According to HSE06 on r2SCAN geometries, an In atom (with a share of the trapped electrons; neighbours O at 2.08, 2.21 and 2.25 Å; nearest metal Zn at 2.66 Å; 2.96 Å from the defect) at interstitial H (charge -1; as a hydroxyl; nearest metals Ga at 2.5 Å, In at 2.6 Å, In at 2.9 Å, Ga at 2.9 Å and In at 3.0 Å) in amorphous InGaZnO4 of low density (5.24 g/cm³) (remark: such values missed their lab check, which had only other elements; a learned potential made the glass; metals trap two of the electrons, and in HSE06 such forms are almost never as stable as charge +1; includes a lasting rearrangement of the glass) has a quadrupole coupling C_Q of ¹¹⁵In of -457 MHz and a field-gradient asymmetry η of 0.24.